According to LDA (VWN), In3N4Y (Pm-3m, #221) (remark: doubtful: the average over energy may be far from the value at the Fermi level itself, and can even change the other way) has an average DOS within approximately ±0.4 eV of the Fermi level of 0.256 states/eV per atom.
At the BEEF-vdW level, neutral Cu on the Ag site (next to 8 Ag and 4 Cu) in Ag4Cu (I4/mmm, #139) (25-atom cell) shows an average DOS within approximately ±0.4 eV of the Fermi level of 0.278 states/eV per atom.
According to optB88-vdW, CoMoTa6W4 (Imm2, #44) has an average DOS within approximately ±0.4 eV of the Fermi level of 0.665 states/eV per atom.
At the mBEEF level, BaPd2Al3 (Cmcm) shows an average DOS within approximately ±0.4 eV of the Fermi level of 0.424 states/eV per atom.